Simulation summary

A Ge atom (in F2Ge; bonded to 2 F, and to 2 O of the surface) of the adsorbed product of the step O-H* + O-GeF3* → (O)2GeF2* + HF (earlier: GeF4 binds at O-H and loses F as HF) on amorphous SiO₂ bearing 4.1 OH groups per square nanometer (coverage 0.69 per nm²) was studied in PBEsol ΔSCF on r²SCAN+rVV10 geometries (remark: not checked against measurements; one small patch, and a learned potential made the glass; the surface is metastable, as it has a lower form; a 3p hole stands in for the 3d one; the product may have lower forms), where its Ge 3d5/2 core-level shift with respect to Ge bound to 4 F atoms in gaseous GeF₄ equals -1.64 eV.